Computed values

bare monoclinic WO3(001), ordered monolayer of the carboxylic acid C3H6O2 (R-COOH → RCOO* + H*, R = ethyl, H* on a surface anion) | optB88-vdW on rev-vdW-DF2 geometries (remark: not checked against measurements; a small difference, which magnifies errors; at one density or more, protons moved, so the layer isn't quite the equation's product) | reaction energy per additional molecule as coverage goes from 1.84 to 3.69 nm⁻² (negative if favourable) -1.6 eV